Calculated properties

[r2SCAN+rVV10] P-31m PbSb2O6(11-20) on P42/mnm TiO2(101): work of separation = 1.38 J m-2, d_min (film–substrate) = 1.93 Å, potential step due to the interface dipole = -0.27 eV
[a dielectric-dependent hybrid + SOC] BiAlO3/Na0.5Ag0.5SbO3 on Na0.5Ag0.5SbO3(001): VBO (BiAlO3 − Na0.5Ag0.5SbO3) = -0.137 eV, calculated band gap of BiAlO3 = 2.872 eV, calculated band gap of Na0.5Ag0.5SbO3 = 1.638 eV
[HSE06 + SOC] CdMgTe (93.75% Cd)/HgMgTe (25% Hg) heterojunction (substrate: MgTe(001)): CBO (Hg0.25Mg0.75Te − Cd0.9375Mg0.0625Te) = 0.165 eV, VBO (Cd0.9375Mg0.0625Te − Hg0.25Mg0.75Te) = 0.326 eV, calculated band gap of Cd0.9375Mg0.0625Te = 1.353 eV, calculated band gap of Hg0.25Mg0.75Te = 1.844 eV
[r2SCAN+rVV10] P4/mmm FePt(101) on R3m MoS2(0001) (remark: this method failed a lab check: work of separation): work of separation = 1.22 J m-2
[a dielectric-dependent hybrid + SOC] Ba0.5Sr0.5HfO3/BiScO3 heterojunction (substrate: BaSnO3(001)) (remark: this method failed a lab check: barrier for electrons): CBO (BiScO3 − Ba0.5Sr0.5HfO3) = -1.577 eV
[r2SCAN+rVV10 with HSE06 band edges] Li2S(110)/BaSrTi2O6(100) [perovskite (110)] stack: VBO (Li2S − BaSrTi2O6) = 1.93 eV, CBO (Li2S − BaSrTi2O6) = 2.95 eV
[r2SCAN with HSE06 band edges] Lu3Mo/amorphous Al2O3 (remark: a learned potential made the glass; doubtful): Schottky barrier height for holes = 5.087 eV
[r2SCAN with HSE06 band edges] NiP on ZnTe(001) (remark: this method failed its lab check): Schottky barrier height for electrons = 1.09 eV, Schottky barrier height for holes = 0.87 eV
[r2SCAN] phosphorus sitting on germanium or silicon sites where the SiO2 layer meets the underlying Si0.5Ge0.5(001), 2D concentration of 0.81×10¹⁴ atoms per cm² (remark: includes band bending; an idealized interface; this method failed its lab check): dopant-induced potential step at the SiO2/Si0.5Ge0.5 interface (positive when SiO2 bands rise relative to Si0.5Ge0.5) = -0.40 eV
[r2SCAN+rVV10] film of NiSb(10-10) on Mo2GaC(0001): work of separation = 2.92 J m-2, d_min (film–substrate) = 2.69 Å, contact potential = 0.00 eV
[r2SCAN+rVV10] film of Bi2Ru2O7(100) on SrTe(100) (remark: this method failed a lab check: work of separation): work of separation = 0.67 J m-2
[r2SCAN with HSE06 band edges] ScRu/diamond(001) (remark: this method failed its lab check): Schottky barrier height for electrons = 4.23 eV, Schottky barrier height for holes = 1.07 eV
[r2SCAN+rVV10 with HSE06 band edges] fcc Co(100)/ZnSe(100) contact (remark: this method failed a lab check: a barrier's change between two metals on one substrate): Schottky barrier height for electrons = 1.42 eV, Schottky barrier height for holes = 0.93 eV; vs experimental value: Co on ZnSe: Schottky barrier for electrons = 1.72 eV
[r2SCAN] TiRe/Si(001): areal energy density of the interface = 0.38 J m-2
[r2SCAN with HSE06 band edges] Yb3Si5/GaAs(001) (remark: this method failed a lab check: a barrier's change between two contacts on one III–V crystal; this method failed a lab check: a barrier's change between two nitrides or other such compounds on Si or Ge): Schottky barrier height for electrons = 0.21 eV, Schottky barrier height for holes = 1.02 eV
[r2SCAN with HSE06 band edges] ZrMo2 on InAlAs2(110) (remark: this method failed its lab check): Schottky barrier height for electrons = 0.47 eV, Schottky barrier height for holes = 0.89 eV
[r2SCAN+rVV10] film of Co2FeAl(110) on AgI(110): d_min (film–substrate) = 2.54 Å, potential step due to the interface dipole = 0.24 eV
[r2SCAN+rVV10] film of InTaO4(010) on Sb2Te2Se(0001): work of separation = 0.39 J m-2, d_min (film–substrate) = 3.08 Å, potential step due to the interface dipole = 0.38 eV
[r2SCAN with HSE06 band edges] ScGe/diamond(001) (remark: this method failed its lab check): Schottky barrier height for electrons = 3.86 eV, Schottky barrier height for holes = 1.43 eV
[r2SCAN+rVV10] Fd-3m SrPd2(100) on Fm-3m YP(100): work of separation = 1.82 J m-2, d_min (film–substrate) = 2.67 Å, contact potential = -0.16 eV
[r2SCAN] HfSi2(010)/Si(001) contact with Sb dopant atoms on interfacial Si sites, 2D concentration of 0.42×10¹⁴ atoms per cm² (remark: an idealized interface; this method failed its lab check): electron Schottky barrier height shift, doped minus undoped = -0.01 eV
[r2SCAN+rVV10 with HSE06 band edges] Au(100)/CaHI(001) contact (remark: this method failed a lab check: a barrier's change between two metals on one substrate): Schottky barrier height for electrons = 1.53 eV, Schottky barrier height for holes = 2.39 eV
[r2SCAN] crystalline AuRe/amorphous Al2O3, with 7 interfacial O atoms per nm² (remark: a learned potential made the glass; this method failed its lab check): effective metal work function = 6.315 eV
[r2SCAN+rVV10] Fm-3m LaTe(100) on P213 RuSi(100): d_min (film–substrate) = 2.68 Å, potential step due to the interface dipole = -1.97 eV
[r2SCAN] Mo3Si/Ga2AsP(110): areal energy density of the interface = 1.44 J m-2
[r2SCAN+rVV10] P-4m2 AlInAs2(100) [zincblende (110)] on Pna21 LiB3O5(100): work of separation = 0.80 J m-2, d_min (film–substrate) = 1.77 Å, potential step due to the interface dipole = 2.24 eV
[r2SCAN] La5Si3/CdSe(000-1): areal energy density of the interface = -2.11 J m-2
[r2SCAN] Cr3Si/Si(111), with interfacial Zn: areal energy density of the interface = 1.48 J m-2
[r2SCAN+rVV10] film of Bi(0001) on Sb2S3(100) (remark: this method failed a lab check: work of separation): work of separation = 0.27 J m-2
[r2SCAN+rVV10] film of ScAl3(100) on SrBi2Ta2O9(100): d_min (film–substrate) = 1.79 Å, potential step due to the interface dipole = 0.39 eV
[r2SCAN] Ca5Ag3 on Si(110): areal energy density of the interface = 0.19 J m-2
[r2SCAN] Os on α-Ga2O3(0001): areal energy density of the interface = 2.65 J m-2